First-principles data

At the HSE06 hybrid DFT level, a C dangling bond back-bonded to three Si atoms near the interface of SiO2 on the polar (0001) and (000-1) faces of 4H-SiC (0.8 Å into the 4H-SiC from interface 2, the C face, (000-1), of 4H-SiC against SiO2, total charge 0, reaction: C-H + HF → C-F + H2) (remark: one path at one site in one model; not checked against measurements) shows an E(initial) w.r.t. isolated passivated site (q = 0) + gas-phase HF of -0.06 eV, an energy at the top of the reaction barrier, taking the isolated uncharged passivated site plus HF in vacuum as zero of 5.17 eV, an energy of the final configuration relative to an isolated uncharged passivated centre and one HF molecule in vacuum of 2.18 eV and a ΔE_rxn (separated reactants → separated products) of 2.06 eV.